a-In–Ga–Zn–O with cation ratio In:Ga:Zn = 1:1:2, In atom (bonded to 5 O and 1 H; to 5 O without the defect; 2.14 Å from the defect) at an O vacancy holding one H (charge -1; as H on metal; the missing O was bonded to 1 In and 2 Zn; nearest metals Zn at 1.6 Å, Zn at 1.9 Å, In at 2.0 Å, Zn at 3.0 Å and Zn at 3.1 Å) / HSE06 on r²SCAN geometries (remark: such values missed their lab check, which had only other elements; a learned potential made the glass; it may ionize in a larger cell; metals trap two of the electrons, and in HSE06 such forms are almost never as stable as charge +1; the sign means little, as η is near 1) / quadrupole coupling C_Q of ¹¹⁵In: 265 MHz
amorphous phase of InGaZnO4 (3 K/ps quench), In atom (bonded to 6 O; 2.61 Å from the defect) at interstitial H (charge +1; as a hydroxyl; nearest metals In at 2.6 Å, Zn at 2.6 Å, In at 2.6 Å, Ga at 2.7 Å and Zn at 2.9 Å) / HSE06 on r²SCAN geometries (remark: such values missed their lab check, which had only other elements; a learned potential made the glass; includes a lasting rearrangement of the glass) / quadrupole coupling C_Q of ¹¹⁵In: -192 MHz
amorphous In-Ga-Zn oxide (In:Ga:Zn = 5:1:3), In atom (bonded to 5 O; 3.29 Å from the defect) at an O vacancy holding one H (charge +1; as H on metal; the missing O was bonded to 3 In and 1 Zn; nearest metals In at 1.9 Å, In at 2.5 Å, In at 2.5 Å, Zn at 2.6 Å and In at 3.3 Å) / HSE06 on r²SCAN geometries (remark: such values missed their lab check, which had only other elements; a learned potential made the glass; includes a lasting rearrangement of the glass) / quadrupole coupling C_Q of ¹¹⁵In: -289 MHz
a-In–Ga–Zn–O with cation ratio In:Ga:Zn = 4:1:1, In atom (bonded to 6 O; 2.42 Å from the defect) at an O vacancy holding one H (charge -1; as H on metal; the missing O was bonded to 1 In and 2 Ga; nearest metals Zn at 1.7 Å, In at 1.8 Å, In at 2.3 Å, In at 2.4 Å and Ga at 3.5 Å) / r2SCAN meta-GGA (remark: such values missed their lab check, which had only other elements; a learned potential made the glass; metals trap two of the electrons, and in HSE06 such forms are almost never as stable as charge +1) / quadrupole coupling C_Q of ¹¹⁵In: 122 MHz / field-gradient asymmetry η: 0.56
a-In–Ga–Zn–O with cation ratio In:Ga:Zn = 4:2:3, In atom (bonded to 5 O at 2.06 to 2.24 Å), pristine, quenched model 2 / r2SCAN meta-GGA (remark: such values missed their lab check, which had only other elements; a learned potential made the glass) / quadrupole coupling C_Q of ¹¹⁵In: 241 MHz / field-gradient asymmetry η: 0.36
amorphous In-Ga-Zn oxide (In:Ga:Zn = 1:3:6), In atom (bonded to 5 O; 3.63 Å from the defect) at interstitial H (charge +1; as a hydroxyl; nearest metals Ga at 2.4 Å, Zn at 2.6 Å, Zn at 2.7 Å, Zn at 2.8 Å and Ga at 3.2 Å) / HSE06 on r²SCAN geometries (remark: such values missed their lab check, which had only other elements; a learned potential made the glass) / quadrupole coupling C_Q of ¹¹⁵In: 239 MHz
a-In-Ga-O (cation ratio In:Ga = 3:1), In atom (bonded to 5 O; 3.71 Å from the defect) at an O vacancy holding one H (charge +1; as H on metal; the missing O was bonded to 3 In; nearest metals In at 2.0 Å, In at 2.1 Å, In at 2.2 Å, In at 3.7 Å and In at 3.7 Å) / r2SCAN meta-GGA (remark: such values missed their lab check, which had only other elements; a learned potential made the glass) / quadrupole coupling C_Q of ¹¹⁵In: 146 MHz / field-gradient asymmetry η: 0.60
a-In-Zn-O (cation ratio In:Zn = 1:3), In atom (bonded to 5 O and 1 H; to 6 O without the defect; 1.93 Å from the defect) at an O vacancy holding one H (charge +1; as H on metal; the missing O was bonded to 2 In and 2 Zn; nearest metals In at 2.1 Å, Zn at 2.2 Å, In at 2.5 Å, Zn at 2.7 Å and Zn at 2.7 Å) / HSE06 on r²SCAN geometries (remark: such values missed their lab check, which had only other elements; a learned potential made the glass) / quadrupole coupling C_Q of ¹¹⁵In: 146 MHz
In2O3 (amorphous), In atom (neighbours O at 2.03, 2.12, 2.26 and 2.27 Å; H at 1.74 Å; nearest metal In at 3.15 Å; 1.74 Å from the defect) at an O vacancy holding two H (charge 0; as two H on metals; the missing O was bonded to 4 In; nearest metals In at 2.1 Å, In at 2.4 Å, In at 2.7 Å, In at 2.8 Å and In at 3.5 Å) / HSE06 on r²SCAN geometries (remark: such values missed their lab check, which had only other elements; a learned potential made the glass; includes a lasting rearrangement of the glass) / quadrupole coupling C_Q of ¹¹⁵In: -489 MHz / field-gradient asymmetry η: 0.37
amorphous In-Ga-Zn oxide (In:Ga:Zn = 2:1:1), In atom (bonded to 4 O at 2.04 to 2.16 Å), defect-free, quenched sample 3 / r²SCAN with semicore states (remark: such values missed their lab check, which had only other elements; a learned potential made the glass; the sign means little, as η is near 1) / quadrupole coupling C_Q of ¹¹⁵In: -284 MHz
a-In-Zn-O (cation ratio In:Zn = 2:1), In atom (bonded to 6 O at 2.14 to 2.21 Å), pristine, quenched model 1 / HSE06 on r²SCAN geometries (remark: such values missed their lab check, which had only other elements; a learned potential made the glass) / quadrupole coupling C_Q of ¹¹⁵In: -87 MHz
a-In–Ga–Zn–O with cation ratio In:Ga:Zn = 10:1:1, In atom (bonded to 6 O; to 5 O without the defect; 3.52 Å from the defect) at an O vacancy (charge +2; the missing O was bonded to 3 In; nearest metals In at 2.3 Å, In at 2.3 Å, In at 2.5 Å, In at 3.1 Å and In at 3.2 Å) / r2SCAN meta-GGA (remark: such values missed their lab check, which had only other elements; a learned potential made the glass) / quadrupole coupling C_Q of ¹¹⁵In: -109 MHz / field-gradient asymmetry η: 0.21
a-In–Ga–Zn–O with cation ratio In:Ga:Zn = 3:1:1, In atom (bonded to 5 O at 2.07 to 2.20 Å), pristine, quenched model 1 / HSE06 on r²SCAN geometries (remark: such values missed their lab check, which had only other elements; a learned potential made the glass) / quadrupole coupling C_Q of ¹¹⁵In: 209 MHz
amorphous In-Ga-Zn oxide (In:Ga:Zn = 5:1:6), In atom (neighbours O at 2.06, 2.09, 2.15, 2.17 and 2.19 Å; nearest metal Zn at 2.98 Å; 2.52 Å from the defect) at interstitial H (charge +1; as a hydroxyl; nearest metals In at 2.5 Å, In at 2.7 Å, In at 2.7 Å, Zn at 2.8 Å and Zn at 3.0 Å) / LAK on r²SCAN geometries (remark: such values missed their lab check, which had only other elements; a learned potential made the glass) / quadrupole coupling C_Q of ¹¹⁵In: 276 MHz / field-gradient asymmetry η: 0.28
amorphous In-Zn oxide (In:Zn = 1:5), In atom (bonded to 6 O; 3.94 Å from the defect) at interstitial H (charge -1; as H on metal; nearest metals Zn at 1.7 Å, Zn at 1.7 Å, In at 2.7 Å, In at 3.0 Å and Zn at 3.0 Å) / HSE06 on r²SCAN geometries (remark: such values missed their lab check, which had only other elements; a learned potential made the glass; usually not the lowest form at this charge) / quadrupole coupling C_Q of ¹¹⁵In: 154 MHz
amorphous In-Ga-Zn oxide (In:Ga:Zn = 1:3:2), In atom (neighbours O at 2.05, 2.09, 2.10 and 2.16 Å; nearest metal Ga at 3.17 Å; 2.1 Å from the defect) at an O vacancy (charge +2; the missing O was bonded to 2 In, 1 Ga and 1 Zn; nearest metals In at 2.1 Å, Ga at 2.2 Å, Zn at 2.5 Å, Zn at 3.6 Å and In at 3.6 Å) / LAK on r²SCAN geometries (remark: such values missed their lab check, which had only other elements; a learned potential made the glass) / quadrupole coupling C_Q of ¹¹⁵In: -168 MHz / field-gradient asymmetry η: 0.64